Computed values

r2SCAN + Boltzmann transport with a constant mean free path predicts that Pt3O4 [Pm-3n, no. 223] (r2SCAN-optimized geometry) (remark: not checked against measurements) has a relative resistivity change in a transverse magnetic field (orbital effect, averaged over three axes, B times mean free path of 100 T nm) of 1.3 %, a relative resistivity change in a transverse magnetic field (orbital effect, averaged over three axes, B times mean free path of 1000 T nm) of 32 %, an orbital Δρ/ρ (B ∥ I, three-axis average, Bℓ = 100 T nm) of 0.45 % and an orbital Δρ/ρ (B ∥ I, three-axis average, Bℓ = 1000 T nm) of 4.8 %.
LAK + Boltzmann transport with a constant mean free path gives Ru2LaSi2 [I4/mmm, no. 139] (r2SCAN-optimized geometry) (remark: not checked against measurements) a relative resistivity change in a transverse magnetic field (orbital effect, averaged over three axes, B times mean free path of 100 T nm) of 0.57 %, a relative resistivity change in a transverse magnetic field (orbital effect, averaged over three axes, B times mean free path of 1000 T nm) of 19 %, an orbital Δρ/ρ (B ∥ I, three-axis average, Bℓ = 100 T nm) of 0.18 % and an orbital Δρ/ρ (B ∥ I, three-axis average, Bℓ = 1000 T nm) of 3.8 %.
LAK + Boltzmann transport with a constant mean free path gives Sn4Sr [Cmcm, no. 63] (at the r2SCAN equilibrium geometry, lattice constants ordered a < c < b) (remark: not checked against measurements) a relative resistivity change in a transverse magnetic field (orbital effect, averaged over three axes, B times mean free path of 100 T nm) of 6.2 %, a relative resistivity change in a transverse magnetic field (orbital effect, averaged over three axes, B times mean free path of 1000 T nm) of 130 %, an orbital Δρ/ρ (B ∥ I, three-axis average, Bℓ = 100 T nm) of 3.0 % and an orbital Δρ/ρ (B ∥ I, three-axis average, Bℓ = 1000 T nm) of 46 %.
r2SCAN with spin–orbit coupling + Boltzmann transport with a constant mean free path gives Sn2Cu2Sr [C2/m, no. 12] (r²SCAN geometry, b < c < a setting) (remark: not checked against measurements) a relative resistivity change in a transverse magnetic field (orbital effect, averaged over three axes, B times mean free path of 100 T nm) of 1.1 %, a relative resistivity change in a transverse magnetic field (orbital effect, averaged over three axes, B times mean free path of 1000 T nm) of 35 %, an orbital Δρ/ρ (B ∥ I, three-axis average, Bℓ = 100 T nm) of 0.44 % and an orbital Δρ/ρ (B ∥ I, three-axis average, Bℓ = 1000 T nm) of 14 %.